At the PBEsol level, N-site Si (Si_N) in K2N2F in P-1 (1/14 substitution) shows a density of states within about 0.4 eV of the Fermi energy of 0.368 states/eV per atom. At the PBEsol level, Hf-site Sc (Sc_Hf) in HfWSi in Pnma (1/8 substitution) shows a substitution energy E_sub of 0.04 eV. According to MS-B86bl, Au3CuIn in Pmmn (remark: doubtful: it includes the strain energy of another functional's geometry) has a formation energy per atom of -0.09 eV atom⁻¹. At the HSE06 level, In13ReSe14 in R3 shows a calculated largest eigenvalue gap in the neighborhood of the Fermi level of 1.142 eV and a calculated E_LUMO − E_HOMO of 1.142 eV. At the HSE06 level, a (100) film of TaAsO5 (around 10 Å in thickness, indices relative to the ordered structure's axes, outermost O exchanged for Se) shows a CBM depth below vacuum of 4.31 eV. At the r2SCAN level, the (110) surface of HfTiSe4 in Imma (12.9 Å film) shows a nearest-neighbor distance averaged over all atoms of 2.529 Å, a slab thickness d between the centres of the outermost atoms of 11.06 Å and a shortest interatomic distance of 2.422 Å. At the PBEsol level, a neutral Ti monovacancy (V_Ti) (site 3 of 4) in HfZrTi4N6 in P3m1 (48-atom supercell) shows a density of states within about 0.4 eV of the Fermi energy of 0.354 states/eV per atom. According to WC, a neutral H interstitial in Sc3SiS2 in Immm (30-atom cell, from the pure elements) (remark: doubtful: it includes the strain energy of another functional's geometry) has a defect formation enthalpy ΔHf of 0.18 eV. At the PBEsol+D3(BJ) level, the (010) facet of Cs2BaCd2Te4 in C2/m (7.1 Å slab) (remark: doubtful: it includes the strain energy of another functional's geometry) shows a surface energy γ of 0.63 J/m2. According to LDA, Ga13C2 in R-3m (remark: doubtful: it includes the strain energy of another functional's geometry) has a formation energy per atom of 0.26 eV atom⁻¹. At the r2SCAN level, the (11-20) facet of La2AgSi3 in P-6m2 (6.3 Å slab) shows a nearest-neighbor distance averaged over all atoms of 2.648 Å, a slab thickness d between the centres of the outermost atoms of 4.588 Å and a shortest interatomic distance of 2.353 Å. According to r2SCAN, a neutral Sr vacancy (next to 6 Ba and 6 Sr) in Ba2Sr7 in P-31m (27-atom cell, Sr-rich) (remark: doubtful: the run may have ended in a false, metastable or unconverged electronic or spin state) has a defect formation enthalpy ΔHf of 0.28 eV.